When the anatase polymorph of TiO<sub>2</sub> doped substitutionally with 1 Sr (for Ti) and interstitially with 2 H per 8 formula units (stress-free P2 structure, lowest-energy arrangement identified, parent anatase axes, a ≤ b) is calculated with DFT-LDA (remark: not checked against measurements; includes local shifts around the defects), the mean polar displacement Δ_Ti along a is 0.025 Å, the mean Ti polar displacement along the b axis is 0.025 Å, the average polar displacement of Ti along c is 0.000 Å and the polarization P from ionic displacements and formal charges is 2.1 μC/cm².

When the etch step (*Si)SiH3 + HCl(g) → *SiH + SiH3Cl(g) (HCl breaking the last Si-Si back bond) on H-terminated Si(111) with one H per top-layer Si atom (simulation cell with a 1.15 nm² cross-section parallel to the surface) is calculated with rev-vdW-DF2//r2SCAN+rVV10 (remark: r2SCAN+rVV10 missed its lab check on barriers), the activation energy E<sub>a</sub>, referenced to the adsorbed state is 1.31 eV, the energy of the transition state relative to the isolated reactants is 1.18 eV, the transition-state energy relative to the adsorbed products is 1.89 eV and the overall barrier including desorption (largest rise from any state to a later one) is 1.31 eV.